formula  symmetry  system  functional  remark  result
hafnon (HfSiO4)  -  Si-site P, charge -1, atom: Si with 4 O at 1.67 to 1.71 Å and 1 P at 2.31 Å, 2.3 Å from the defect  PBEsol ΔSCF on r2SCAN geometries  such values missed their lab check; the frozen core may make Si's shifts 10 to 20% too large  core-level Si 2p binding-energy shift (relative to the perfect crystal) -0.58 eV
hydroxylated m-HfO2(-111) with terminal and bridging OH coverages of 2.3 and 2.3 nm⁻²  -  O atom (in C8H18HfO2; bonded to C and Hf, and to Hf of the surface) of the adsorbed product of the step O-H* + O-Hf(OtBu)3* → (O)2Hf(OtBu)2* + tBuOH (earlier: Hf(OtBu)4 binds at O-H and loses OtBu as tBuOH), coverage 0.76 per nm²  r2SCAN+rVV10  the product may have lower forms  bond length O-C 1.46 Å; bond length O-Hf 2.12 Å; bond length O-Hf (to the surface) 2.26 Å; height above the adsorbate-free surface's top heavy atom 0.5 Å
MgO  Fm-3m  B on Mg's site next to F on O's site, charge -1, spin 1/2, about Cs symmetry, nucleus: F with 4 Mg at 1.88 to 2.18 Å, part of the defect, 2.55 Å from the atom with the most spin  r2SCAN on HSE06 geometries  -  net spin on the atom (in its Voronoi cell) 0.012 electrons
Ir(111) surface with a (2×2) overlayer of O in fcc hollows at 0.25 ML coverage  -  band of the antisymmetric Ru-C stretch of CH bonded to two C and Ru (mixed with the symmetric Ir-C stretch of CH bonded to two C and Ir; skeletal bend at CH bonded to two C and Ru; 2 modes per cell) at the reacting site after the step RuCp2 → Ru(C5H5)* + C5H5*, 1.0 nm² cell  GGA-PBEsol  such values missed their lab check in r2SCAN+rVV10; the product may have lower forms  harmonic wavenumber (intensity-weighted mean) 368 cm-1
Cu 6-mer on clean Ge(100) reconstructed p(2×2) with buckled dimers  -  lowest form found, unreacted with the surface  rev-vdW-DF2  the same calculation in r2SCAN+rVV10 missed its lab check; an atom lies within the surface; may include a change of the surface itself; includes the cost of raising sunken adatoms to the surface; includes a change of depth between the clusters; rests on an intact structure that is metastable against reacting with the surface  energy to detach one atom as an isolated adatom 0.05 eV
the gas-phase abstraction SnCl2 + CH3 → SnCl + CH3Cl  -  -  PBE0-D3(BJ)//ωB97X-D3(BJ)  the same calculation in ωB97M-V missed its lab check on activation energies  activation enthalpy at 298 K (from separated reactants, doublet path) 53.5 kJ/mol
gas-phase ligand exchange Ir(CH2CHCHCH2)Cp + Al(CH3)3 → Ir(CH2CHCHCH2)(CH3) + Al(CH3)2Cp  -  -  transition-state theory with Eckart tunneling on PW6B95-D3(BJ)//ωB97X-D3(BJ)  not checked against measurements; in ωB97M-V at 300 °C it's limited by the products' separation, so only an upper bound  log10 of the rate constant in cm³ molecule⁻¹ s⁻¹ (100 °C, high-pressure limit) -32.4; log10 of the rate constant in cm³ molecule⁻¹ s⁻¹ (200 °C, high-pressure limit) -27.3; log10 of the rate constant in cm³ molecule⁻¹ s⁻¹ (300 °C, high-pressure limit) -24.0; log10 of the rate constant in cm³ molecule⁻¹ s⁻¹ (400 °C, high-pressure limit) -22.2
Sn on Ir's site in amorphous Ir45Ta55  -  mean over sites  PBEsol on r2SCAN geometries  not checked against measurements; a learned potential made the glass; only 2 sites gave a value  substitution energy (against bulk Sn and bulk Ir) 1.29 eV